Calculated properties

r²SCAN+D4 gives BiI₆Li₂Y (P2₁/m) a cell volume per atom of 36.5 Å³ per atom.
r²SCAN+U predicts that Ag₃Co₂F₇ (Fmm2) has an enthalpy of formation of -1.73 eV/atom.
DFT-HSE06 gives CoLiSe₂ (P3̄m1) a computed band-gap energy of 1.06 eV.
DFT-r2SCAN predicts that N₂SeTh₂ (P3̄m1) has a density of 9.32 g/cc, a ΔE vs. competing phases of -309 meV atom⁻¹ and a cohesive energy of 7.00 eV/atom. In the lab, it shows a density of 9.43 g/cm³ (Ce2O2S type, X-ray density, X-ray diffraction).
r²SCAN+U gives K₂O₁₃V₅ (C2) (remark: the magnetic order is undecided) a net spin moment of 0.05 μB/atom.
DFT-r2SCAN gives CeFe3Si2 (P6/mmm) (no spin) a cell volume per atom of 13.8 Å³ per atom.
DFT-r2SCAN predicts that HK₂NbO₃ (I4mm) has a density of 3.39 g/cc and a ΔE vs. competing phases of -18 meV atom⁻¹.
G0W0@r²SCAN gives lithium metasilicate (Li₂SiO₃) (Cmc2₁) (start: r²SCAN) a minimum direct G0W0 band gap (r2SCAN starting point) of 9.35 eV and a r2SCAN-based G0W0 direct–fundamental gap difference of 0.36 eV.
DFT-r2SCAN predicts that Mn2Ni3Si (P63/mmc) has a cell volume per atom of 11.9 Å³ per atom.
DFT-PBE predicts that PdRb₂Te₂ (Immm) has an enthalpy of formation of -0.81 eV/atom.
DFT-HSE06 predicts that calcite-type gallium borate has a computed band-gap energy of 6.36 eV.
DFT-HSE06 predicts that CrF₄Na (P2₁/c) has a lowering of the HSE06 energy gap when all spins are set parallel of 0.53 eV and a HSE06 band gap in the ferromagnetic state of 4.54 eV.
DFT-r2SCAN predicts that Rb2Cd(CO3)2 (R-3m) has a density of 4.26 g/cc, a ΔE vs. competing phases of 9 meV atom⁻¹ and a cohesive energy of 4.87 eV/atom.
DFT-r2SCAN gives LiNaO₇Si₃ (Cc) a cell volume per atom of 12.5 Å³ per atom.
DFT-r2SCAN predicts that CeCuRu (Pnma) has a density of 9.45 g/cc, a cohesive energy of 4.95 eV/atom and a D(E_F) of 0.541 per eV per atom.
r²SCAN+rVV10 gives ordered SrSe₀.₂₅S₀.₇₅ (C2/m) a density of 3.90 g/cc, a ΔE vs. competing phases of 5 meV atom⁻¹ and a cohesive energy of 4.92 eV/atom.
DFT-HSE06 predicts that LuOF (R-3m) has a computed smallest valence-to-conduction band separation at the same k-point of 6.96 eV, a density of 9.28 g/cc and a ΔE vs. competing phases of 29 meV atom⁻¹.
r²SCANh gives AlSbTe (I4̄m2) an enthalpy of formation of -0.30 eV/atom.
DFT-r2SCAN predicts that LuNaO₂ (P6₃/mmc) has a cell volume per atom of 13.3 Å³ per atom.
r²SCAN+rVV10 predicts that LiP₂RbSi (Cccm) has a net spin moment of 0.00 μB/atom.
r²SCAN+rVV10 predicts that RbPbIO6 (P6322) has a net spin moment of 0.00 μB/atom.
DFT-PBE gives ν-dysprosium borate (P1̄) a density of 6.41 g/cc and a ΔE vs. competing phases of 26 meV atom⁻¹. When DyBO3 (P-1) is measured, the density is 7.113 g/cm³ (χ-DyBO3 (triclinic), polymorph made under high pressure).
DFT-PBE predicts that GeRh₂V (I4/mmm) has a net spin moment of 0.28 μB/atom.
r²SCAN+rVV10 predicts that Cl₁₅Fe₂Se₂ (P1̄) has a computed band-gap energy of 1.37 eV.